At the HSE06 level, Zr2GaN (space group R-3m, rhombohedral) (fixed Ti2GaN cell) shows a calculated band gap of 0.00 eV.
At the mBEEF level, RbNa2H3 (space group Immm, orthorhombic) (+1.5% [001] uniaxial strain) shows a calculated band gap of 3.85 eV.
At the r²SCAN+SOC level, TiIrGe (space group P-6m2) (+1.5% uniaxial strain along [0001]) shows a density of states within about 0.2 eV of the Fermi level of 0.692 states/eV per atom, a mean Fermi velocity of 3.940 10⁵ m/s, an energy relative to the unstrained cell of 3.337 meV/atom and a uniaxial stress, positive in tension of 4.556 GPa.
At the PBEsol level, Ta4Pt (space group Fmmm, orthorhombic) shows a lowest optical phonon at the zone centre (negative if imaginary) of 44.43 cm⁻¹.
According to r2SCAN, Hf5In (space group P-62m, hexagonal) has a density of states within about 0.2 eV of the Fermi level of 0.612 states/eV per atom, a Drude plasma energy (mean over directions) of 2.973 eV, a Drude plasma energy (in the basal plane) of 2.899 eV, a Drude plasma energy (along c) of 3.118 eV, a resistivity times mean free path, ρλ (mean over directions) of 20.61 10⁻¹⁶ Ω m² and a resistivity times mean free path, ρλ (in the basal plane) of 21.87 10⁻¹⁶ Ω m².
At the PBEsol level, MnPb (space group P2_13, cubic) shows a volume of 19.4 Å³/atom.
According to PBEsol, Ta3NbSb4O4 (space group P1, triclinic) has a density of states within about 0.4 eV of the Fermi level of 0.415 states/eV per atom.
According to HSE06+D3, In2Se2BrI (space group Cm, monoclinic) has a calculated band gap of 2.33 eV.
According to LDA, rhombohedral graphite (C) (-2% [11-20] uniaxial strain) has a lowest optical phonon at the zone centre (negative if imaginary) of 877.9 cm⁻¹.
At the PET-OMat-S (machine-learned potential) level, YScInN3 (space group Imm2, orthorhombic) ((001) in-plane biaxial strain of -1.5%) shows an energy relative to the unstrained cell of 6.602 meV/atom and a mean in-plane stress, positive in tension of -5.457 GPa.
According to PET-OMat-S (machine-learned potential), Li2HgSiS2Se2 (space group C2, monoclinic) (remark: without LO-TO splitting) has a top optical phonon of 498 cm-1.
At the PBEsol+DMFT level, Ni3Ga (space group Pm-3m, cubic) shows a largest lasting moment of a d shell in the paramagnet of 0.166 μB, a largest instantaneous moment of a d shell of 1.012 μB and a mass enhancement of the quasiparticles of 1.717.
At the r2SCAN level, CaScCu2Sn2 (space group P-3m1, trigonal) (remark: without LO-TO splitting) shows a top optical phonon of 227 cm-1.
According to LDA, Sn5Si7 (space group Cm) has a density of states within about 0.4 eV of the Fermi level of 0.135 states/eV per atom.
At the PET-OMat-S (machine-learned potential) level, YRh2NiB (space group P4/mmm, tetragonal) shows an elastic constant C44 of 55.41 GPa, a Poisson's ratio (Hill average) of 0.305, a longitudinal speed of sound in a polycrystal of 5.614 km/s, a transverse speed of sound in a polycrystal of 2.972 km/s and an elastic Debye temperature of 408.9 K.
According to HSE06, TaNiCu2 (space group P4/mmm) (on the lattice of TaNiAl2) has a density of states within about 0.2 eV of the Fermi level of 0.635 states/eV per atom and a mean Fermi velocity of 4.234 10⁵ m/s.